First-principles data

crystal & space group & method & remark & average DOS within approximately ±0.2 eV of the Fermi level [states/eV per atom] & spin polarization P close to the Fermi level [%] & maximum spin magnetic moment on a single atom [Bohr magnetons] \\
\hline
Co$_{2}$Pt$_{2}$NiAl & C2/m & r²SCAN & doubtful: the cells may be in different spin or electronic states, so their differences needn't come from the stated change & 0.821 & -59.03 & 1.871 \\